crystal; symmetry; functional; elastic Debye temperature [K]
Si₄CGe₃; P3m1, no. 156; r2SCAN meta-GGA; 487.1